{"compound": "BGa2P2Sb", "space_group": "P1, #1", "method": "r²SCAN", "remark": "doubtful: it includes the strain energy of another functional's geometry", "mixing enthalpy with respect to Cc Ga2BP3 and Cc Ga2BSb3 [meV atom⁻¹]": 73.71}